Calculated properties

RPBE predicts that V at the Cu(111)/TiN(111) coincidence interface with N-terminated TiN (interfacial solute density of one atom per 0.66 nm², 4:3 surface cells in coincidence at 30°, TiN side strained by -2.4% and -2.4%) (remark: the same calculation in r2SCAN missed its lab check; an idealized interface, with no sites tried inside the TiN; the two sides sheared, so it depends on the coverage) has a Δ(2γ_int) per solute atom in the Rice-Wang model, solute on the Cu fracture surface (negative = embrittling) of 2.32 eV.
PBE0-D3(BJ) on r2SCAN+rVV10 geometries predicts that the reaction Si-O + H2 → Si-H + H-O of one molecule with one Si-O bond in densified SiO2 glass (a single 1.65 Å bond, picked for its low product energy, between the attacked Si (bound to 4 O) and the leaving O (bound to 2 Si, bond angle 124°)) (remark: not checked against measurements; the glass is a bond-switching model) has a reactant complex energy with respect to the isolated molecule and the empty glass of 0.19 eV.
ωB97M-V with measured sublimation enthalpies predicts that the reaction WF6(g) + 3 HCOOH(g) → W(s) + 3 CO2(g) + 6 HF(g) (remark: this method missed its lab check) has a heat of reaction at 298 K (ΔH) of 1.56 eV.
HSE06 gives the Nb–Lu complex (Nb_{Hf}–Lu_{Hf}) in baddeleyite-type HfO2 (charge -1, spin 1/2, about C1 symmetry, nucleus: O with 1 Hf at 2.01 Å, 1 Nb at 2.02 Å and 1 Lu at 2.25 Å, 2.02 Å from the atom with the most spin) a ¹⁷O HFC principal value Aii (lowest in magnitude) of -6.57 MHz, an intermediate-magnitude principal value of the ¹⁷O hyperfine tensor of 7.61 MHz, a ¹⁷O principal hyperfine coupling constant (largest in magnitude) of 8.68 MHz and a core-polarisation term of the isotropic ¹⁷O HFCC of 2.05 MHz.
HSE06 gives the Y–B complex (Y_{Hf}–B_{Si}) in zircon-type HfO4Si (global-minimum configuration found for each charge state) (remark: not checked against measurements) a V_rel (q = 0) of 5.7 Å³, a slope of the defect formation energy versus biaxial strain in the (001) plane (tensile positive) for charge state 0 of -89 meV/%, a rate of change of the formation energy with uniaxial-stress tensile strain along [100], q = 0, lowest value over orientations of -78 meV/% and a dE_f/dε for uniaxial stress ∥ [100] (ε > 0 in tension, q = 0, max. over orientations) of -7 meV/%.
HSE06 predicts that a complex of one oxygen vacancy and 2 hydrogen atoms near the interface of Al2O3 on GaN(0001) (4.8 Å from the Ga-face GaN (0001) interface (interface 1) into the amorphous Al2O3) (remark: one site in one model) has an integrated spin density in charge state +2 of 0.00 μB.
HSE06 predicts that Rh substituting for Si in 4H-CSi (space group P6_3mc, no. 186) (4H polytype, charge 0, spin 1/2, on the hexagonal site of Si, about Cs symmetry, nucleus: Si with 4 C at 1.84 to 1.89 Å, 3.12 Å from the atom with the most spin, mean of 2 alike) has a N↑ − N↓ in the atom's Voronoi cell of 0.011 electrons, an integrated s spin density inside the atomic PAW sphere of -0.001 electrons, a p-projected spin magnetization within the atom's PAW sphere of -0.002 electrons and a Nd↑ − Nd↓ in the atom's PAW sphere of 0.005 electrons.
r2SCAN predicts that the S_Si–H complex near the Si(001)/SiO2 interface (4.0 Å on the silicon side of interface no. 1) (remark: one site in one model; this method missed its lab check) has a silicon-hydrogen bond length, charge state +1 of 1.474 angstrom, a ν̃_harm(Si-H), charge state +1 of 2268 1/cm, an anharmonic Si-H stretch LVM frequency, charge state +1 of 2197 1/cm, a harmonic ω(Si-D) at charge state +1 of 1632 1/cm and a ν_anh(Si-D), charge +1 of 1595 1/cm.
collision-limit rate theory on r2SCAN-D4//ωB97X-D3(BJ) gives the gas-phase insertion reaction of SiCl2 with YCl3 giving Y(SiCl3)Cl2 (remark: the same calculation in ωB97M-V missed its lab check on rates; no saddle was found, and the real rate may be far lower; a species has a lower isomer; may be far slower at low pressure; the bond is only partly broken in the product) an upper limit to log₁₀ k at 100 °C (high-pressure limit, k in cm³ molecule⁻¹ s⁻¹) of -9.6, an upper limit to log₁₀ k at 200 °C (high-pressure limit, k in cm³ molecule⁻¹ s⁻¹) of -9.5, an upper limit to log₁₀ k at 300 °C (high-pressure limit, k in cm³ molecule⁻¹ s⁻¹) of -9.5 and an upper limit to log₁₀ k at 400 °C (high-pressure limit, k in cm³ molecule⁻¹ s⁻¹) of -9.4.
rev-vdW-DF2 gives the reaction Ru(dmpd)* → Ru* + dmpd* on Ru(10-15) precovered with 13.3 O per nm² (1.35 nm² cell, dmpd: 2,4-dimethylpentadienyl) (remark: this method missed its lab check on clean surfaces' barriers; the surface itself rearranges; the layer rearranges into a higher form than its reference, and a lower one may exist; the search may have missed a lower arrangement of the layer; the clean surface was searched harder than the layer; only an estimate, as no saddle converged; it binds differently on the clean surface; the clean surface's value is doubtful) a TS energy shift, covered minus clean surface, gas-referenced of 4.92 eV.
ωB97M-V//ωB97X-D3(BJ) gives the gas-phase dissociative electron attachment e⁻ + GaCl2(hfac) → GaCl2⁻ + hfac (hfac: hexafluoroacetylacetonato) (remark: not checked against measurements) a thermodynamic threshold energy at 0 K of 1.25 eV.
HSE06 (partly with r2SCAN force constants) + T-matrix predicts that Au on Ga's site in wurtzite GaN (space group P63mc) (charge +1, 3 unpaired electrons) (remark: not checked against measurements; the defect's scattering is probably a little low; a charged defect's resonance can depend on the cell's size; leaves out scattering by the defect's spin or reorientation; from a small supercell, whose images affect the defect strongly) has a lowest frequency of resonant phonon scattering, identified from phase shifts, sharp or broad of 2.3 THz.
TASK predicts that O_i near the a-HfO2/a-InGaZnO4 interface (0.0 Å into a-HfO2 from interface 1, q = +2: 2 O neighbours, q = -2: 1 Ga + 1 Hf + 1 Zn neighbours) (remark: one site in one model; includes a wider rearrangement of the stack; the defect moves or rebonds away from this site; not converged with the cell's size; its depth differs with its charge; the same calculation in HSE06 missed its lab check) has a U_eff (q = -1) of -1.99 eV.
transition-state theory on r2SCAN+rVV10 gives the reaction W-O + H2 → W-H + H-O of one molecule with one W-O bond in amorphous WO3 (at one 2.02 Å bond picked as typical, with the attacked W bonded to 5 O, and the leaving O to 2 W at an angle of 170° to the bond) (remark: not checked against measurements; a learned potential made the glass; its cells are open ones, with large voids; reducing the cations instead may be far more favourable; rough, as the saddle's unstable mode wasn't resolved; the attacked bond doesn't fully break; no tunnelling or back reaction) a log10 of the pre-exponential factor in s⁻¹ at 25 °C, including the zero-point contribution of 8.7, a log10 of the pre-exponential factor in s⁻¹ at 400 °C, including the zero-point contribution of 9.1 and a log10 of the pre-exponential factor in s⁻¹ at 900 °C, including the zero-point contribution of 9.0.
r2SCAN gives an In atom (bonded to 5 O; 3.74 Å from the defect) at interstitial H (charge -1; as H on metal; nearest metals Zn at 1.6 Å, In at 1.9 Å, Ga at 3.4 Å, Zn at 3.5 Å and Zn at 3.5 Å) in amorphous In-Ga-Zn oxide (In:Ga:Zn = 2:1:2) (remark: not checked against measurements; a learned potential made the glass; usually not the lowest form at this charge; without the cell's charged background, about 0.2 eV higher per unit of positive charge; with the core hole its sign may differ) an initial-state In 1s binding energy relative to the average for indium in the defect-free film of 0.22 eV and an In 1s BE shift (initial state only, same atom, defective minus pristine) of -0.01 eV.
r2SCAN predicts that interstitial Zr (Zr_{i}) diffusion in ZB InP (path: the lowest for long-range travel, charge +4) (remark: this method missed its lab check) has an energy barrier to migration with the cell volume changed hydrostatically by -1.5% of 2.407 eV, an energy barrier to migration with the cell volume changed hydrostatically by +1.5% of 2.381 eV, a minimum hopping barrier among orientations at ε_biaxial = -2% in the (001) plane of 2.380 eV, a minimum hopping barrier among orientations at ε_biaxial = +2% in the (001) plane of 2.349 eV, an Em under [110] uniaxial stress at -1% strain (most favourable orientation) of 2.366 eV and an Em under [110] uniaxial stress at +1% strain (most favourable orientation) of 2.362 eV.
HSE06+D3(BJ) gives a Mo vacancy near the interface of amorphous HfO2 on monolayer MoS2 (3.1 Å into the monolayer MoS2 from interface 2, at a site bonded to 6 S) (remark: one site in one model; the carrier is trapped on other atoms nearby; not converged with the cell's size; a broken-symmetry spin state; this method missed its lab check) a frozen-geometry +2 → +1 transition level above the valence-band top of monolayer MoS2 of 0.98 eV, a lattice relaxation energy following the vertical +2 → +1 transition of 0.16 eV, a frozen-geometry +1 → +2 transition level above the valence-band top of monolayer MoS2 of 0.62 eV, a lattice relaxation energy following the vertical +1 → +2 transition of 0.19 eV and a ΔQ (+2/+1) of 2.5 amu^½ Å.
r2SCAN+rVV10 predicts that the etch step (*Ge)GeF3 + H2O(g) → *GeH + GeF3(OH)(g) (H2O breaking the last Ge-Ge back bond; once the site has reacted with 2 F2) on Ge(100)-(2×1), with one F on each dimer atom (1.28 nm² cell) (remark: its k-points omit Γ, so the gap may be too wide) has a calculated Eg of the thin slab before reaction, surface states included of 1.44 eV.
transition-state theory on r2SCAN+rVV10 gives an individual tungsten atom adsorbed on the (111) surface of aluminum under an equibiaxial compressive strain of 1.5% (remark: not checked against measurements; the adatom is metastable, as it's lower once it enters or rearranges the surface; the prefactor is assumed, and may be tenfold off; only a scale, as the barrier is under 3 kT) a rate constant k_hop(250 °C) per path, easiest direction of 7.4e+11 s⁻¹ and a rate constant k_hop(400 °C) per path, easiest direction of 1.7e+12 s⁻¹.
r2SCAN gives V replacing Al at a mixed edge–screw threading dislocation with an a+c Burgers vector in AlN (space group P6_3mc, no. 186) (Burgers vector b = 1/3⟨11-23⟩, ξ ∥ [0001], glide plane (1-100), most stable core structure found, defect spacing of 10.0 Å along the dislocation line) (remark: this method missed its lab check in Si; may not be converged with the cell's size) a defect–dislocation binding energy for q = 0, positive for attraction of 1.13 eV, a defect–dislocation binding energy for q = +2, positive for attraction of 1.93 eV, a defect–dislocation binding energy for q = +1, positive for attraction of 1.35 eV and a defect–dislocation binding energy for q = -1, positive for attraction of 2.31 eV.
BEEF-vdW on rev-vdW-DF2 geometries gives an ordered monolayer of the phosphonic acid C6H7O3P (R-PO(OH)2 → RPO3H* + ½ H2, R = phenyl) on bare (110)-oriented niobium surface (molecules packed at 5.21 per nm², 2 to a cell) (remark: not checked against measurements; a packing that reacted further is lower, so the layer may not last) a per-molecule reaction energy ΔEr (from the uncoated surface and gaseous reactant, ΔEr < 0 favorable) of -1.99 eV.
HSE06 predicts that the In–Fe complex (In_{Ga}–Fe_{Ga}) in β-Ga2O3 (space group C2/m, no. 12) (charge 0, spin 5/2, on the Ga site with 6 O at a mean 2.00 Å and the Ga site with 6 O at a mean 2.00 Å, about C1 symmetry, nucleus: Ga with 4 O at 1.82 to 1.85 Å, 3.35 Å from the atom with the most spin) (remark: the isotropic part lacks core polarization) has a Fermi contact term for ⁶⁹Ga of 7.16 MHz and a ⁶⁹Ga anisotropic hyperfine parameter b (A∥ = a + 2b) of 0.89 MHz.
transition-state theory on r2SCAN+rVV10 predicts that one N2 molecule in amorphous-phase Y2O3 (at one cell's bottleneck, in a ring of 4 Y and 4 O atoms, centred 1.33 Å from the nearest atom of the undisturbed glass, closest contact N to O 2.00 Å) (remark: not checked against measurements; a learned potential made the glass; bonds of the glass change; the gas is partly an ion, which semilocal DFT favours; a lower path may be missing; uncertain by an order of magnitude or more; a real film may be far more permeable) has a log10(P in mol/m/s/Pa) for the given cell, dilute-gas regime, 25 °C of -77.0, a log10(P in mol/m/s/Pa) for the given cell, dilute-gas regime, 200 °C of -54.4 and a log10(P in mol/m/s/Pa) for the given cell, dilute-gas regime, 400 °C of -42.9.
HSE06 on r2SCAN geometries gives an O atom (bonded to 3 Ga at 1.83 to 1.91 Å) in indium gallium oxide (amorphous, 1 In per 5 Ga) (defect-free, melt-quenched sample 4) (remark: such values missed their lab check; a learned potential made the glass) a ¹⁷O quadrupole coupling constant (C_Q) of 5.22 MHz.
harmonic transition-state theory on rev-vdW-DF2 predicts that AlH3–N(CH3)3 bond cleavage in adsorbed AlH3(N(CH3)3) on Mo(110) precovered by 5.3 Br/nm², giving AlH3* + N(CH3)3* (lateral cell area: 1.12 nm²) (remark: this method missed its lab check on clean surfaces' barriers; the layer rearranges into a higher form than its reference, and a lower one may exist; only an estimate, as no saddle converged; may be too fast, as any rise to the separated fragments isn't counted) has a log10 of the reactive sticking coefficient at 300 °C, neglecting site blocking by the layer of 0.0.
rev-vdW-DF2 gives the reaction Si2Cl6* → 2 SiCl3* on Si-terminated C54-TiSi2(111) precovered with 5.1 I per nm² (lateral cell area: 1.36 nm²) (remark: the surface itself rearranges; the barrier may be too low, as DFT didn't follow the whole path) a length of the breaking Si-Si bond at the TS of 3.28 angstrom, a TS imaginary mode frequency with a frozen slab (absolute value) of 50 1/cm, a q_Bader(ads) at the TS of -0.91 e and a zero-point energy contribution to the forward activation barrier of -0.07 eV.
r2SCAN on HSE06 geometries predicts that the vacancy–S complex (v_{Ga}–S_{As}) in ZB AsGa (charge -1, spin 1/2, about Cs symmetry, nucleus: Ga with 4 As at 2.43 to 2.48 Å, 2.43 Å from the atom with the most spin, mean of 2 alike) has a N↑ − N↓ in the atom's Voronoi cell of 0.007 electrons.
RPBE ΔSCF on r2SCAN+rVV10 geometries predicts that a surface Ti atom (bonded to 2 H and 9 Ti, and to C of the adsorbate; 0.2 Å above the adsorbate-free surface's top heavy atom; one of 2 alike) beside reacted SiMe3(NHSiMe3) (split into C6H12NSi2 (on Ti) and 7 × H (on Ti)) on bare (0001)-oriented titanium surface (surface coverage 0.84 nm⁻²) (remark: its lab check passed, but had no case like this; other products may be lower) has an EB(Ti 2p3/2) (EF = 0, calibrated to one experimental line) of 453.98 eV and a XPS chemical shift of Ti 2p3/2 from the substrate component of 0.25 eV.
PBEsol predicts that Si migration by the interstitial mechanism in BN (space group F-43m) (path: the lowest for long-range travel, charge 0) (remark: not checked against measurements) has a lowest eigenvalue of the saddle-point elastic dipole tensor relative to the orientation-averaged ground state (positive for lattice expansion) of -32.9 eV, a ΔP2 (ΔP1 ≤ ΔP2 ≤ ΔP3), principal values of the saddle-point elastic dipole minus the orientation-averaged ground-state dipole, positive = expansive of -3.2 eV and a ΔP_max, largest principal elastic dipole of the transition state after subtracting the orientation-averaged ground-state dipole (positive for dilatation of the crystal) of 54.4 eV.
r2SCAN gives Hf on Al's site next to interstitial H in alpha-Al2O3 (space group R-3c) (in its lowest form at each charge) (remark: the supercell may bias an open shell's anisotropy; not checked against measurements) a dΔE_f/dε for (001) in-plane biaxial strain (positive in tension), q = -1, εF = 0 at the VBM of -592 meV/%, a rate of change of the formation energy with uniaxial-stress tensile strain along [100], q = -1, Fermi energy at the valence band edge, lowest value over orientations of -243 meV/% and a max. dE_f/dε over orientations (uniaxial stress ∥ [100], tensile ε > 0, q = -1, EF = E_VBM) of -189 meV/%.
r2SCAN gives Nb at the coincidence interface of Rh(111) with β-Si3N4(0001) (substituting for Rh 0.9 Å from the interface plane, one solute atom per 1.56 nm², matched at 25:3 surface cells, rotated by 30°, Si3N4 strained by 2% and 2%) (remark: not checked against measurements; an idealized interface, with no sites tried inside the Si3N4) a segregation energy relative to a substitutional site in bulk Rh (negative = favorable segregation) of -0.54 eV.
DD-r2SCAN gives Cl on O's site next to Si on Zr's site in monoclinic ZrO2 (space group P21/c) (in its lowest form at each charge) (remark: not checked against measurements) a minimum eigenvalue of the elastic dipole tensor P(q = +1), electron chemical potential at the VBM (positive for a defect that expands the host) of -8.3 eV, a middle principal elastic dipole moment at charge +1, Fermi level at VBM (sign convention: positive expands the crystal) of -0.5 eV and a P1 in the +1 charge state for EF = Ev (elastic dipole principal values ordered P1 ≥ P2 ≥ P3, positive for dilatation of the crystal) of 17.0 eV.